[r2SCAN] Br₁₀Cl₂Cs₃Ir₂Rb (Pmm2): mean distance from Rb to its 12 nearest neighbours = 3.727 Å